Calculations on the S_O–Zr_Si pair in α-quartz SiO2 (charge +3, spin 1/2, about C1 symmetry, nucleus: O with 2 Si at 1.59 to 1.64 Å, 3.88 Å from the atom with the most spin) with DFT-HSE06 yield a ¹⁷O principal hyperfine coupling constant (smallest in magnitude) of -2.43 MHz, a ¹⁷O principal hyperfine coupling constant (middle by magnitude) of -2.53 MHz, a largest-magnitude principal value of the ¹⁷O hyperfine tensor of -4.61 MHz and a core spin-polarisation contribution to A_iso(¹⁷O) of 0.38 MHz.

With DFT-HSE06, we obtain for an unsaturated bond on a Si atom bonded to three O atoms, close to the interface of SiO2 on Si(001) (3.1 Å into the amorphous SiO2 from interface 1, total charge 0, reaction: Si-F + H2O → Si-OH + HF) (remark: one path at one site in one model; not checked against measurements) an EIS − [E(neutral passivated site) + E(H2O, gas)] of -0.16 eV, a transition-state energy relative to the isolated neutral passivated site and gas-phase H2O of 1.32 eV and an energy of the final state with respect to the neutral passivated site alone and a free H2O molecule of 0.23 eV.

With r²SCAN-D4//ωB97X-D3(BJ), we obtain for the exit-channel complex of the protolysis PtF6(g) + CH3SH(g) → Pt(CH3S)F5(g) + HF(g) (triplet) (remark: not checked against measurements; strong spin-orbit coupling is left out) a H(298 K) − ΣH(free reactants, 298 K) of -256.1 kJ mol⁻¹.

With DFT (LDA), we obtain for the layered hexagonal polymorph of Al0.67Sc0.33N (kept unbuckled) containing 4.17% silicon in its cation sublattice and 4.17% carbon in its anion sublattice (stress-free, one quasi-random Al30Sc16Si2C2N46 cell) (remark: not checked against measurements) an a-axis lattice parameter of 3.399 Å and a lattice constant c of 4.255 Å.